{"formula": "half-Heusler MnIrSb(331) slab", "xc": "DFT (r2SCAN)", "surface energy σ [J/m^2]": 1.29}